At the B3LYP-D4/C-PCM level, the first TS of the aqueous AlCl2(H2O)-NHAl(OH)2(H2O) + HCl reaction (Al-N bond breaking, cluster model of AlN) (3 further explicit waters, etchant at 1 mol/L, its parts already together, a path on which the metal first binds the new group; at this point: Al-Cl forms) shows a Al-N distance (bond to the leaving group) of 1.926 Å, a magnitude of the imaginary frequency of 46 cm-1, a Al-Cl distance (forming bond) of 2.660 Å and an angle between the forming bond and the bond to the leaving group of 83 degrees.